zincblende GeSi [F-43m, no. 216], Hf-for-Si substitution, ordered structure, neutral charge state
functional: DFT-r2SCAN
on-site force constant of Hf (in any direction): 13.2 eV/Å²

monoclinic hafnium dioxide
functional: DFT-PBEsol
on-site force constant of Hf (softest direction): 23.0 eV/Å²
on-site force constant of Hf (intermediate direction): 24.4 eV/Å²
on-site force constant of Hf (stiffest direction): 24.5 eV/Å²

β-gallia, Hf-for-Ga substitution, Ga_oct site, defect charge +1
functional: DFT-PBEsol
on-site force constant of Hf (softest direction): 19.5 eV/Å²
on-site force constant of Hf (intermediate direction): 25.1 eV/Å²
on-site force constant of Hf (stiffest direction): 28.6 eV/Å²